ordered K0.5Li0.5 in Pm-3m / PBE+rVV10L (remark: doubtful: it includes the strain energy of another functional's geometry) / mixing energy relative to K and Li in the Im-3m structure: 166.6 meV atom⁻¹